crystal; space group; system; theory; average outward displacement of the defect's nearest neighbors [angstrom]; maximum host-atom displacement [angstrom]
Cr2S3; R-3; neutral chromium vacancy defect (site 3 of 3), simulation box of 30 atoms; PBEsol; -0.015; 0.107
ordered InP0.75As0.25; Amm2; neutral phosphorus on the arsenic site, simulation box of 32 atoms; PBEsol; -0.061; 0.065